Calculated properties

HSE06@PBE predicts that Ga2SeS in P-6m2 has a computed VBM–CBM gap of 1.83 eV. PBE gives IrPd2NiGe4 in Pm a computed VBM–CBM gap of 0.00 eV.